Simulation summary

Task: estimate the r2SCAN result for CaIrLa in I4mm, No. 107.
Answer: basal-plane resistivity due to electron-phonon scattering at 300 K 26.72 micro-ohm cm, phonon-limited resistivity along the c axis at 300 K 70.33 micro-ohm cm, electron-phonon mass enhancement parameter λ 0.274 and electron mean free path at 300 K 12.21 nm

Task: estimate the PBEsol result for AgPd2Zn6 in P-62m, No. 189.
Answer: basal-plane resistivity due to electron-phonon scattering at 300 K 7.994 micro-ohm cm, phonon-limited resistivity along the c axis at 300 K 15.77 micro-ohm cm, electron-phonon mass enhancement parameter λ 0.413 and electron mean free path at 300 K 11.33 nm

Q: What does r2SCAN give for Mo3V in P4/mmm, No. 123?
A: The basal-plane resistivity due to electron-phonon scattering at 300 K is 4.632 micro-ohm cm, the phonon-limited resistivity along the c axis at 300 K is 4.994 micro-ohm cm, the electron-phonon mass enhancement parameter λ is 0.246 and the electron mean free path at 300 K is 18.63 nm.

Task: estimate the PBEsol result for BaCu2In in R-3m, No. 166 (using the BaPt2In cell parameters).
Answer: basal-plane resistivity due to electron-phonon scattering at 300 K 23.98 micro-ohm cm, phonon-limited resistivity along the c axis at 300 K 87.41 micro-ohm cm, electron-phonon mass enhancement parameter λ 0.565 and electron mean free path at 300 K 4.881 nm

Task: estimate the r2SCAN result for Au3Mg in I4/mmm, No. 139.
Answer: basal-plane resistivity due to electron-phonon scattering at 300 K 6.263 micro-ohm cm, phonon-limited resistivity along the c axis at 300 K 5.179 micro-ohm cm, electron-phonon mass enhancement parameter λ 0.325 and electron mean free path at 300 K 16.73 nm

Q: What does r2SCAN give for Ba2SiZn in R3m, No. 160 (remark: doubtful)?
A: The basal-plane resistivity due to electron-phonon scattering at 300 K is 69.98 micro-ohm cm, the phonon-limited resistivity along the c axis at 300 K is 106.9 micro-ohm cm, the electron-phonon mass enhancement parameter λ is 0.347 and the electron mean free path at 300 K is 7.508 nm.

Q: What does r2SCAN give for C2InSiTi4 in P-6m2, No. 187?
A: The basal-plane resistivity due to electron-phonon scattering at 300 K is 18.41 micro-ohm cm, the phonon-limited resistivity along the c axis at 300 K is 40.54 micro-ohm cm, the electron-phonon mass enhancement parameter λ is 0.276 and the electron mean free path at 300 K is 9.223 nm.

Q: What does r2SCAN give for Cu3Si2Sr in P6/mmm, No. 191?
A: The basal-plane resistivity due to electron-phonon scattering at 300 K is 22.09 micro-ohm cm, the phonon-limited resistivity along the c axis at 300 K is 14.21 micro-ohm cm, the electron-phonon mass enhancement parameter λ is 0.550 and the electron mean free path at 300 K is 6.566 nm.

Task: estimate the r2SCAN result for ordered Sr0.5Ca0.5 in R-3m, No. 166 (using the BaCa cell parameters).
Answer: basal-plane resistivity due to electron-phonon scattering at 300 K 11.29 micro-ohm cm, phonon-limited resistivity along the c axis at 300 K 11.37 micro-ohm cm, electron-phonon mass enhancement parameter λ 0.175 and electron mean free path at 300 K 14.42 nm

Q: What does PBEsol give for AlB2-type BaGa2 in P6/mmm, No. 191?
A: The basal-plane resistivity due to electron-phonon scattering at 300 K is 100.6 micro-ohm cm, the phonon-limited resistivity along the c axis at 300 K is 229.0 micro-ohm cm, the electron-phonon mass enhancement parameter λ is 0.684 and the electron mean free path at 300 K is 2.691 nm.

Q: What does r2SCAN give for Cu2IrTi in P4/mmm, No. 123?
A: The basal-plane resistivity due to electron-phonon scattering at 300 K is 25.36 micro-ohm cm, the phonon-limited resistivity along the c axis at 300 K is 69.58 micro-ohm cm, the electron-phonon mass enhancement parameter λ is 0.453 and the electron mean free path at 300 K is 3.785 nm.

Q: What does r2SCAN give for SrZn3Ag2 in P6/mmm?
A: The basal-plane resistivity due to electron-phonon scattering at 300 K is 17.29 micro-ohm cm, the phonon-limited resistivity along the c axis at 300 K is 10.78 micro-ohm cm, the electron-phonon mass enhancement parameter λ is 0.540 and the electron mean free path at 300 K is 8.299 nm.